First-principles data

AlWO4 (C2/m, monoclinic) by r²SCAN+U -> bulk modulus 265 GPa
Ca2Fe2P2N (C2/m) by r²SCAN -> bulk over shear modulus 1.57, longitudinal sound speed 6.04 km/s, transverse sound speed 3.54 km/s, mean sound speed 3.93 km/s, Debye temperature 460 K, minimum lattice thermal conductivity 1.1 W/(m K)
Am(BH4)2 (Fdd2, orthorhombic) by r²SCAN -> electrons per atom (filled shells, H 1s) 0.9, band centre from the valence band top (filled shells, H 1s) -6.55 eV
YFe (P63/mmc) by r²SCAN+rVV10 -> plasma frequency 2.04 eV, rms Fermi velocity 2.12 ×10⁵ m/s, resistivity times mean free path 28.6 ×10⁻¹⁶ Ω m², lowest plasma frequency 1.12 eV, highest plasma frequency 2.37 eV, resistivity times mean free path along best axis 21.3 ×10⁻¹⁶ Ω m²
TlCuMnS2 (I-4m2, tetragonal) by r²SCAN -> magnetic moment 0.00 μB/atom
NbRhIrPt (Pmmm, orthorhombic) by r²SCAN -> formation energy -0.64 eV/atom
EuMgPd (Pnma) by r²SCAN -> mean Bader basin volume (Eu) 22.1 Å³, mean Bader basin volume (Mg) 9.2 Å³, mean Bader basin volume (Pd) 39.0 Å³
Rb6AtCl5 (C2/m, monoclinic) by r²SCAN shifted to the HSE06 gap with spin–orbit coupling -> onset of direct absorption at 1 per μm 4.39 eV, calculated onset above band gap 0.08 eV, onset of direct absorption at 10 per μm 5.70 eV, direct absorption at 589 nm 0.00 per μm, efficiency of an ideal solar cell 0.5 μm thick by direct absorption 0.0 %
Rb3Y3NpTe8 (R-3m, rhombohedral) by r²SCAN+rVV10 -> magnetisation 0.060 T
Ti2TaPtN (P4/mmm, tetragonal) by r²SCAN -> electrons per atom (filled shells, N 2p) 4.1, band centre from the Fermi level (filled shells, N 2p) -6.02 eV
La4O4S3 (Amm2, orthorhombic) by r²SCAN -> mean Bader basin volume (La) 19.7 Å³, mean Bader basin volume (O) 14.4 Å³, mean Bader basin volume (S) 28.2 Å³
Cs3InSb2 (Ibam, orthorhombic) by r²SCAN+rVV10 -> electron mass (along a) 0.20 m_e, electron mass (along c) 0.22 m_e, electron mass (along b) 0.25 m_e
Pt3V2S8 (Pbam, orthorhombic) by r²SCAN -> volume 19.2 Å³/atom
BaIn4Se7 (Pmn2_1, orthorhombic) by r²SCAN+rVV10 -> distance to the next valence band 0.00 eV
VMoB2 (Amm2, orthorhombic) by r²SCAN -> states at the Fermi level 0.44 per eV per atom
NaTl2IrO6 (R3, rhombohedral) by r²SCAN -> calculated band gap with spin-orbit coupling 0.00 eV